First-principles data

## NbSe2 (space group P63/mmc), sheet, 2 layers
optB88-vdW results
density of states within about 0.2 eV of the Fermi level: 0.873 states/eV per atom

## BeSiCTe (space group R3m, no. 160)
PBE+D3(BJ) results
lattice constant a: 3.430 Å
lattice constant c: 18.83 Å
density: 4.588 g/cm³
mean distance to the nearest neighbour: 2.020 Å
mean spacing of the layers: 6.276 Å